DFT results

TlSi6 (space group P-3m1) by r²SCAN+rVV10 => average surface energy of the equilibrium crystal shape 0.45 J/m^2, percentage of total facet area from the dominant form in the equilibrium morphology 76 %, Wulff shape flatness 5.96, elongation of the equilibrium crystal habit 1, sphericity of the equilibrium crystal shape 0.56, nanoparticle formation energy (size 5 nm) 0.217 eV per atom